Calculated properties

At the rev-vdW-DF2 level, an ordered monolayer of the amine C10H6F17N (R-NH2 → RNH2*, R = 1H,1H,2H,2H-perfluorodecyl) on pristine anatase TiO2(101) (Γ = 2.58 molecules nm⁻², 1/cell) (remark: this kind of calculation missed its lab check) shows a film thickness from the topmost atom of the uncoated substrate to the topmost atom of the monolayer, ignoring hydrogen of 10.5 Å.